Calculated properties

| formula | space group | functional | result |
|---|---|---|---|
| Cu4BaTe3 | Cmcm | HSE06 | calculated band gap 0.23 eV |
| ordered Cs2Te0.5S2.5 | Pmn21 | r2SCAN+rVV10 | density 3.95 g/cm³; energy above competing phases -1 meV/atom; cohesive energy 3.13 eV/atom |